Calculated properties

We ran r2SCAN+D3(BJ) on an atomically thin sheet of rhombohedral Bi₂MgTe₄ (space group #166) (1-layer slab) and found that its calculated band gap is 1.48 eV.

We ran DFT (r2SCAN) on the (001) surface of Hf2CoNi6 (space group C2/m) (5.9 Å film) and found that its DOS within ~0.2 eV of E_F is 0.980 states/eV per atom, its spin polarization ratio near the Fermi energy is -47.38 % and its largest on-site spin moment is 1.515 μB.

We ran SevenNet-0 (machine-learned potential) on monoclinic Ni₂Si₃SnSr₂ (space group #8) and found that its V/N is 20.1 Å3/atom.

When a neutral H interstitial in CaMgSb2 (space group Pmmn) (32-atom cell, from the pure elements) is calculated with PET-MAD-S 1.6 (machine-learned potential) (remark: doubtful: the cells may differ in a second way, such as a distortion that only some of them made, so their differences needn't come from the stated change), the ΔE_f is 0.58 eV.

We ran hybrid DFT (HSE06) on Mg2Ge2PSb3 (space group C2) and found that its incompressibility is 50 GPa.

When a sulfur atom occupying an antimony lattice site (site 3 of 3) in monoclinic BGaPSb (space group #8) (site fraction 1/6) is calculated with DFT (r2SCAN), the a-axis lattice constant is 19.21 angstrom, the cell parameter along the b axis is 3.774 angstrom, the c-axis lattice parameter is 6.571 angstrom, the average of the 3 shortest interatomic distances from the doping site is 2.159 angstrom and the per-atom volume change ΔV/V_0 is -1.567 %.

When a (100) slab of stannite Cu₂HgSiTe₄ (space group #121) (15.2 Å thin film) is calculated with hybrid DFT (HSE06), the calculated band gap is 0.35 eV.

We ran r2SCAN+rVV10 on an atomically thin sheet of rhombohedral PS₃Sn (space group #148) (N = 2 layers) and found that its energy of cleavage is 0.24 J/m2.

We ran rVV10 on neutral interstitial sulfur in trigonal Hf₃NbS₈ (space group #164) (36 atoms per supercell, pure elements as reference) and found that its ΔE_f is 1.53 eV.

We ran hybrid DFT (HSE06) on tetragonal Na₄NpO₅ (space group #87) and found that its magnetic moment per atom is 0.10 μB per atom.

We ran DFT-PBEsol on a sodium atom occupying a zinc lattice site in rock-salt OZn (space group #225) (site fraction 1/27) and found that its substitution energy is 0.51 eV.

When the neutral copper interstitial in monoclinic Li₄N₆Si₂Sr₃ (space group #12) (45 atoms per supercell, pure elements as reference) is calculated with hybrid DFT (HSE06) (remark: doubtful: it includes the strain energy of another functional's geometry), the ΔE_f is 4.51 eV.

When a (100) slab of tetragonal AsCaPPd₂ (space group #107) (6.3 Å thin film) is calculated with rMS-RPBEl (remark: doubtful: it includes the strain energy of another functional's geometry), the surface formation energy is 0.82 J/m2.

We ran r2SCAN+D3(BJ) on tetragonal ordered K₀.₅Na₀.₅H (space group #123) and found that its V/N is 18.0 Å3/atom.

We ran DFT (r2SCAN) on a (100) slab of orthorhombic HgSeTeZn (space group #31) (6.4 Å thin film) and found that its E_vac − E_VBM is 5.49 eV.

We ran optB88-vdW on an antimony atom occupying a tin lattice site in hexagonal CaLaPt₄Sn₂ (space group #187) (site fraction 1/8) (remark: doubtful: it includes the strain energy of another functional's geometry) and found that its substitution energy is 0.10 eV.

We ran DFT-PBEsol on a neutral iridium vacancy (site 2 of 3) in tetragonal Fe₁₃Ir₃ (space group #123) (in the iridium-rich limit, using a cell of 32 atoms) and found that its ΔE_f is 2.28 eV.

We ran hybrid DFT (HSE06) on monoclinic BrCeCs₂I₅ (space group #8) (remark: doubtful: this method may have relaxed the cell to another structure than the given one) and found that its Cs₂CeBr₆–Cs₂CeI₆ mixing energy (P3̄m1 endmembers as reference) is 0.916 meV/atom.

We ran hybrid DFT (HSE06) on a (100) slab of orthorhombic Ba₂PdSr₃ (space group #71) (8.8 Å thin film) and found that its WF is 2.50 eV.

When a neutral tungsten vacancy (next to 4 Mo, 2 Ta and 2 W) in monoclinic Mo₄Ta₄W₃ (space group #12) (supercell of 44 atoms) is calculated with SG4, the DOS within ~0.4 eV of E_F is 0.648 states/eV per atom.

When Nb substituting for Sc in ScZr4In (space group C2/m) (1 in 6) is calculated with DFT (LDA), the DOS within ~0.4 eV of E_F is 1.204 states/eV per atom.

We ran DFT (r2SCAN) on a (110) slab of cubic CoMnRhZn (space group #216) (6.1 Å thin film) (remark: doubtful) and found that its surface formation energy is 1.73 J/m2.

When a (010) slab of monoclinic BiOsSe (space group #14) (12.8 Å thin film) is calculated with DFT-PBEsol, the E_vac − E_VBM is 4.59 eV.

When monoclinic Al₈CuRh₂ (space group #12) is calculated with OFR2 (remark: doubtful: it includes the strain energy of another functional's geometry), the E_f is -0.45 eV atom⁻¹.

When monoclinic Ba₂Pd₄S₇Sb (space group #8) (closely spaced impurity pair) is calculated with optB86b-vdW (remark: doubtful: it includes the strain energy of another functional's geometry), the pairwise interaction energy ΔE_int (positive = repulsive) is -1.010 eV.

We ran PET-OMat-S (machine-learned potential) on rhombohedral CoFe₂Ni₂ (space group #166) and found that its polycrystalline shear modulus in the Voigt-Reuss-Hill approximation is 58.07 GPa, its E_VRH is 156.4 GPa, its elastic stiffness coefficient c11 is 276.8 GPa, its elastic stiffness coefficient c12 is 135.4 GPa, its elastic stiffness coefficient c13 is 93.67 GPa and its elastic stiffness coefficient c33 is 328.3 GPa.

When Ga substituting for Si in MoIrSi (space group Pnma) (1 in 8) is calculated with DFT-PBEsol, the DOS within ~0.4 eV of E_F is 0.730 states/eV per atom.

When Zr substituting for Sc in La3ScZn4 (space group P4/mmm) (1 in 4) is calculated with DFT-PBEsol, the DOS within ~0.4 eV of E_F is 0.975 states/eV per atom.

We ran DFT-PBEsol on a platinum atom occupying a hafnium lattice site (4-fold site) in tetragonal Hf₃Si₂ (space group #127) (site fraction 1/24) and found that its substitution energy is -0.06 eV.

We ran DFT (r2SCAN) on Ti substituting for Ta in TaPd2 (space group Immm) (1 in 9) and found that its a-axis lattice constant is 2.896 angstrom, its cell parameter along the b axis is 3.797 angstrom, its c-axis lattice parameter is 8.457 angstrom, its average of the 12 shortest interatomic distances from the doping site is 2.793 angstrom and its per-atom volume change ΔV/V_0 is -0.230 %.

We ran hybrid DFT (HSE06) on a palladium atom occupying a cobalt lattice site (4-fold site) in orthorhombic B₂Co₅P (space group #69) (site fraction 1/20) (remark: doubtful: the cells may be in different spin or electronic states, so their differences needn't come from the stated change) and found that its net spin magnetisation per cell is 24.86 μB.

We ran hybrid DFT (HSE06) on a (110) slab of tetragonal Mg₄ScZn₅ (space group #123) (6.9 Å thin film) and found that its calculated band gap is 0.00 eV.